r2SCAN predicts that La₅Rh₃ [P1̄, triclinic] has a La 5d orbital occupancy per atom of 2.1, a normalized first moment of the occupied La 5d projected density of states about EF of -1.89 eV, a La 4f orbital occupancy per atom of 0.2, a normalized first moment of the occupied La 4f projected density of states about EF of -1.99 eV, a Rh 4d orbital occupancy per atom of 8.3 and a normalized first moment of the occupied Rh 4d projected density of states about EF of -2.57 eV. r2SCAN gives Nb₃Mn₂Co₇ [R3̄m, rhombohedral] a d ln M/d ln V of 1.72 and a K of 154 GPa. r2SCAN gives KNpB₁₂ [Fm3̄m, cubic] a potassium electric field gradient (Vzz) of 0.04 ×10²¹ V/m², a boron electric field gradient (Vzz) of -1.18 ×10²¹ V/m², an EFG asymmetry (B) of 0.34, a size of the B NMR quadrupolar coupling CQ of 1.16 MHz and a highest zero-field quadrupole resonance frequency of the B nuclei of 0.591 MHz. r2SCAN+rVV10 shifted to the HSE06 gap predicts that Cs2Pb2TeSe2 [C2/m] has a refractive index n for 589 nm light polarised at 11° to the c axis of 3.02, a refractive index along the b axis at 589 nm of 3.39 and a refractive index at 589 nm in a direction 18° from the a axis of 4.74.